Simulation summary

- a-InGaZnO4 surface at a coverage of 6.9 OH/nm², band of the O-H stretch of hydrogen-bonded OH bonded to Ga and In (the higher in wavenumber of 2 such; one mode per cell) at the reacting site after the step O-H* + WF6 → O-WF5* + HF, cell covering 1.2 square nanometres: rev-vdW-DF2 (remark: not checked against measurements; one small patch, and a learned potential made the glass; the product may have lower forms) infrared intensity (per cell, field normal to the surface) 17 km/mol
- Q³ α-cristobalite SiO2(101) surface (4.9 SiOH nm⁻²), band of the O-H stretch of weakly hydrogen-bonded OH bonded to Si (the lower in wavenumber of 2 such; one mode per cell) at the reacting site before the step O-H* + Hf(NEtMe)4 → O-Hf(NEtMe)3* + HNEtMe, cell covering 1.6 square nanometres: rev-vdW-DF2 (remark: not checked against measurements) infrared intensity (per cell, field normal to the surface) 17 km/mol
- clean Si(001)-2×1, band of the symmetric Si-Cl stretch of Cl bonded to Si (mixed with the motion of the slab's own bonds; Si-Si stretch of Si bonded to three Cl and Si; the lower in wavenumber of 2 such; one mode per cell) at the reacting site after the step SiHCl3(g) → SiCl3* + H* (at the two atoms of one dimer (bare Si and bare Si)), 2.4 nm² cell: PBEsol (remark: not checked against measurements; the product may have lower forms; less sure, as it couples to atoms that were held; rough, from few k-points) infrared intensity (per cell, summed over both in-plane directions) 12 km/mol
- hydroxylated hexagonal La2O3(0001), with 10.0 OH per nm², band of the antisymmetric La-O stretch of O bonded to Hf and three La (mixed with the Hf-O stretch of OH bonded to Hf and two La; skeletal bend at La bonded to eight O; one mode per cell) at the reacting site after the step O-H* + HfCl4 → O-HfCl3* + HCl, 1.2 nm² cell: PBEsol (remark: not checked against measurements; one of several forms of this termination; the product may have lower forms) infrared intensity (per cell, field normal to the surface) 0.6 km/mol
- W(110) (clean), band of the skeletal bend at N bonded to two C and two W (mixed with the antisymmetric W-N stretch of N bonded to two C and two W; the 2nd highest in wavenumber of 3 such; one mode per cell) at the reacting site after the step SiMe3(NMe2) → SiMe3* + NMe2*, cell covering 1.1 square nanometres: PBEsol (remark: not checked against measurements; the product may have lower forms) infrared intensity (per cell, field normal to the surface) 0.0 km/mol
- β-Si3N4(0001) functionalized with NH2 at 6.0/nm² and NH at 6.0/nm², band of the C-H stretch of CH3 bonded to N (mixed with the symmetric C-H stretch of CH3 bonded to N; the lower in wavenumber of 2 such; one mode per cell) at the reacting site before the step N-Hf(NH2)(NMe2)2* + NH3 → N-Hf(NH2)2(NMe2)* + HNMe2 (earlier: Hf(NMe2)4 binds at N-H and loses NMe2 as HNMe2, then NH3 replaces the grafted group's NMe2 with NH2, releasing HNMe2), cell covering 1.5 square nanometres: r2SCAN+rVV10 (remark: not checked against measurements) infrared intensity (per cell, field normal to the surface) 34 km/mol
- α-Al2O3(0001) (hydroxylated, bridging OH: 15.3 nm⁻²), band of the antisymmetric deformation of CH3 bonded to N (mixed with the antisymmetric deformation of CH3 bonded to Si; 4 modes per cell) at the reacting site before the step O-H* + O-SiMe2(NMe2)* → (O)2SiMe2* + HNMe2 (earlier: SiMe2(NMe2)2 binds at O-H and loses NMe2 as HNMe2), cell covering 1.4 square nanometres: r2SCAN+rVV10 (remark: not checked against measurements) infrared intensity (per cell, field normal to the surface) 13 km/mol
- hydroxylated monoclinic HfO2(-111), with 2.3 terminal OH and 2.3 bridging OH per nm², band of the O-H stretch of hydrogen-bonded OH bonded to three Hf (one mode per cell) at the reacting site after the step O-H* + O-MoO2Cl* → (O)2MoO2* + HCl (earlier: MoO2Cl2 binds at O-H and loses Cl as HCl), 1.3 nm² cell: r2SCAN+rVV10 (remark: not checked against measurements; other bonds also changed, which the equation doesn't show; the product may have lower forms) infrared intensity (per cell, field normal to the surface) 45 km/mol